Calculations on the Ti2Mo3(11-20) surface [R-3m] (d_slab = 11.0 Å) with DFT-LDA (remark: doubtful: it includes the strain energy of another functional's geometry) yield a surface energy of 2.80 J/m2.
With hybrid DFT (HSE06), we obtain for a neutral tellurium antisite on the titanium site (site 1 of 2) in Ti3NTe [Cmcm] (30-atom supercell, elemental reference states) (remark: doubtful: it includes the strain energy of another functional's geometry) a defect formation energy of 4.89 eV.